Simulation summary

At the r2SCAN meta-GGA level, a neutral vacancy on the oxygen sublattice in cubic Cu$_7$BiO$_{12}$ in Im-3, cubic (vs. pure elements, 40 atoms/cell) shows an E$_{form}$ of 1.07 eV.
According to HSE06 hybrid DFT, a neutral vacancy on the hafnium sublattice in trigonal HfCo$_2$P$_2$ in P-3m1, trigonal (vs. pure elements, 30 atoms/cell) (remark: doubtful: it includes the strain energy of another functional's geometry) has an E$_{form}$ of 3.89 eV.
At the BEEF-vdW level, neutral antisite lanthanum on the calcium sublattice in cubic CaLa$_3$Se$_4$ in Pm-3m, cubic (vs. pure elements, 32 atoms/cell) (remark: doubtful: it includes the strain energy of another functional's geometry) shows an E$_{form}$ of -0.09 eV.
At the r2SCAN meta-GGA level, neutral hydrogen in an interstitial position in rhombohedral In$_4$NAs$_2$Sb in R3m, rhombohedral (vs. pure elements, 32 atoms/cell) shows an E$_{form}$ of -1.52 eV.
At the HSE06 hybrid DFT level, a neutral Co vacancy in CoGeTe in Pbca (24-atom cell, from the pure elements) (remark: doubtful: it includes the strain energy of another functional's geometry) shows an E$_{form}$ of 1.98 eV.
According to MACE-MPA-0+D3(BJ) (machine-learned potential), neutral hydrogen in an interstitial position in rhombohedral ScF$_3$ in R-3c, rhombohedral (in the scandium-rich limit, using a cell of 32 atoms) has an E$_{form}$ of 2.24 eV.
According to HSE06 hybrid DFT, neutral antisite zirconium on the aluminum sublattice in trigonal Zr$_2$Pd$_4$ZnAl in P-3m1, trigonal (vs. pure elements, 72 atoms/cell) (remark: doubtful: it includes the strain energy of another functional's geometry) has an E$_{form}$ of 1.41 eV.
According to r²SCAN+SOC, neutral antisite gallium on the vanadium sublattice in L21 VRu$_2$Ga (vs. pure elements, 32 atoms/cell) has an E$_{form}$ of 0.84 eV.
According to DFT (PBEsol), a neutral O vacancy (site 2 of 2) in BaSr2Ti3O9 in P-3m1 (30-atom cell, from the pure elements) (remark: doubtful) has an E$_{form}$ of 5.32 eV.
According to optB88-vdW, the neutral indium self-interstitial in cubic Sc$_6$In$_2$N in Fm-3m, cubic (vs. pure elements, 36 atoms/cell) (remark: doubtful: it includes the strain energy of another functional's geometry) has an E$_{form}$ of 3.09 eV.
According to HSE06 hybrid DFT, a neutral vacancy on the silver sublattice in orthorhombic Mg$_5$AgZn$_2$ in Fmmm, orthorhombic (vs. pure elements, 32 atoms/cell) (remark: doubtful: it includes the strain energy of another functional's geometry) has an E$_{form}$ of 1.06 eV.
According to DFT (PBEsol), neutral hydrogen in an interstitial position in orthorhombic TiTaAl$_4$ in Cmcm, orthorhombic (vs. pure elements, 36 atoms/cell) has an E$_{form}$ of 0.32 eV.